Computed values

Within ωB97M-V/SMD//B3LYP-D4 with no outer waters, [Ni(C3H4N2)2(OH)(H2O)3]⁺(aq) (octahedral, triplet, ligand bound by 2 ring N, protonated at ring N ×2; ligand, in any protonation state: imidazole) is found to have a lowest Wiberg bond order from Ni to the ligand's ring N of 0.21, a highest Wiberg bond order from Ni to the ligand's ring N of 0.23, a Ni–OH Wiberg bond index of 0.24, a WBI_min(Ni–OH2) of 0.12 and a maximum Ni–OH₂ Wiberg bond index of 0.14.